Task: estimate the optB88-vdW//rev-vdW-DF2 result for the dissociation of adsorbed Hf(NH₃)F into adsorbed Hf(NH₃) and F on the Hf/N-terminated HfN(100) surface (remark: the same calculation in rev-vdW-DF2 missed its lab check).
Answer: reaction barrier measured from the adsorbed reactant 1.02 eV

Q: What does PBEsol on HSE06 geometries give for an Au_Ga center in wurtzite GaN (space group P6₃mc, #186) (charge -1, spin 1/2, about C3v symmetry, nucleus: Ga with 4 N at 1.92 to 1.96 Å, 3.21 Å from the atom with the most spin, mean of 3 alike)?
A: The ⁶⁹Ga nuclear quadrupole coupling eQV_zz/h is 8.45 MHz and the spin density integrated over the atom's Voronoi cell is 0.002 electrons.

Task: estimate the HSE06 on r²SCAN+rVV10 geometries result for terbium-doped HfO₂, monoclinic P21/c polymorph, 6.25% cation-site substitution, 1.56% of O sites vacant as compensation (0 GPa, Hf₃₀Tb₂O₆₃ quasirandom supercell, single configuration) (remark: not checked against measurements).
Answer: ΔE vs. Pca2_1 -60.5 meV per formula unit

Q: What does RPBE on rescaled r²SCAN geometries give for one fluorine atom introduced into the amorphous Ta₃₆Si₁₄N₅₀ structure (in one cell, at the highest saddle of the easiest endless path, with nearby atoms Si 2.05, Ta 2.23, Ta 2.23, N 2.27, Ta 2.57 Å away, without zero-point energy) (remark: not checked against measurements; a cell of the glass isn't fully settled; the settled glass's own saddles weren't calculated, which makes the barrier unsure; for H in metallic glasses such barriers are mostly above the measured ones; a learned potential made the glass)?
A: The activation energy for permeation per atom relative to F₂ gas is -0.83 eV.

Q: What does r²SCAN+rVV10//rev-vdW-DF2 give for SiH₄(ads) on Mo(110) precovered with cyclopentadienyl (Cp) groups at 2.3 per nm² (surface cell area 1.75 nm²) (remark: the same calculation in rev-vdW-DF2 missed its lab check on clean surfaces; an adsorbed state may be short-lived; it may split as it lands)?
A: The adsorption energy, with more negative values meaning stronger binding is -2.85 eV.

Q: What does B3LYP-D4/C-PCM give for the second intermediate in the aqueous cleavage of the Sn-O bond of Sn(OH)3-OSn(OH)2CH3 (a cluster model of a tin-oxo resist) by HF2⁻ (3 further explicit waters, etchant at 1 mol/L, a path on which the metal first binds the new group; at this point: with the bond whole and a new group other than water on the metal)?
A: The Sn–O_LG distance (LG: leaving group) is 2.187 Å.

Task: estimate the r2SCAN result for an O atom (bonded to 4 Zn; 3.13 Å from the defect) at an O vacancy (charge 0; the missing O was bonded to 1 In and 3 Zn; nearest metals In at 2.1 Å, Zn at 2.2 Å, Zn at 2.5 Å, Zn at 2.7 Å and Zn at 3.1 Å) in non-crystalline In-Zn oxide of metal composition In:Zn = 1:5 (remark: such values missed their lab check; a learned potential made the glass; it may ionize in a larger cell; the sign means little, as η is near 1).
Answer: ¹⁷O quadrupole coupling constant (C_Q) -2.27 MHz and EFG asymmetry parameter η 0.93

Q: What does HSE06 on r²SCAN geometries give for a recoiling O atom in Si2N2O (sinoite structure, axes c < b < a, bonded to 2 Si, 200-atom cell at 0 K, kicked along [-0.18 0.26 1], 61° from pointing at a bonded neighbour, on a line that passes 1.3 Å from the N atom 2.5 Å ahead, one trajectory after a recoil of 18.8 eV) (remark: not checked against measurements)?
A: The stored energy of the relaxed damage is 7.52 eV.

Task: estimate the optB88-vdW on rev-vdW-DF2 geometries result for an ordered monolayer of the amine C6H7N (R-NH2 → RNH2*, R = phenyl) on bare hexagonal La₂O₃(0001) (surface density 3.74 molecules per nm², 2 in each cell) (remark: not checked against measurements).
Answer: reaction energy per molecule relative to the uncoated surface and gas-phase molecules (negative = favorable) -1.19 eV

Task: estimate the HSE06 on r²SCAN geometries result for an Ag-atom interstitial in amorphous SiCN:H film material with hydrogen concentration of 39 at.% (defect charge -1, E_F at mid-gap, mean over cells (lowest-energy site in each)) (remark: not checked against measurements; the glass is a bond-switching model).
Answer: solution energy with a gas-phase Ag atom as reference -0.26 eV

Q: What does transition-state theory with Eckart tunneling on r²SCAN-D4//ωB97X-D3(BJ) (ωB97X-V for some structures) give for the gas-phase abstraction Ni(tmeda)Cl2 + NH2 → Ni(CH3N(CH2)CH2CH2N(CH3)CH3)Cl2 + NH3 (tmeda: tetramethylethylenediamine) (remark: not checked against measurements; spin-contaminated)?
A: The base-10 logarithm of the limiting high-pressure rate constant k_∞ in cm³ molecule⁻¹ s⁻¹ at 100 °C is -14.1, the base-10 logarithm of the limiting high-pressure rate constant k_∞ in cm³ molecule⁻¹ s⁻¹ at 200 °C is -14.2, the base-10 logarithm of the limiting high-pressure rate constant k_∞ in cm³ molecule⁻¹ s⁻¹ at 300 °C is -14.2 and the base-10 logarithm of the limiting high-pressure rate constant k_∞ in cm³ molecule⁻¹ s⁻¹ at 400 °C is -14.2.

Task: estimate the optB88-vdW//rev-vdW-DF2 result for SiCl₄(ads) → SiCl₃(ads) + Cl(ads) on Mo₃Si(110) (Si termination, N precoverage 11.8 nm⁻²) (surface cell area 1.35 nm²) (remark: the same calculation in rev-vdW-DF2 missed its lab check on clean surfaces' barriers; the layer has a lower arrangement that the search missed; the surface itself rearranges; counts from the reactant's rearranged layer; may include a further rebuilding of the surface).
Answer: E_TS relative to the gas-phase reactant -0.21 eV